| Crystal | Symmetry | Theory | Result |
|---|---|---|---|
| AuSr2P | No. 225 | GGA-PBEsol | second-order elastic constant C44 24.06 GPa; Poisson's ratio from the Hill-averaged bulk and shear moduli 0.251; aggregate compressional wave velocity V_P 3.730 km/s; polycrystalline transverse sound velocity 2.152 km/s; θ_D^el 241.9 K |
| Zn2AuRu | No. 225 | GGA-PBEsol | second-order elastic constant C44 100.5 GPa; polarization-averaged intraband plasma energy 5.016 eV; bulk resistivity × MFP, directional mean 12.57 10⁻¹⁶ Ω m²; Poisson's ratio from the Hill-averaged bulk and shear moduli 0.339; aggregate compressional wave velocity V_P 4.622 km/s; polycrystalline transverse sound velocity 2.284 km/s |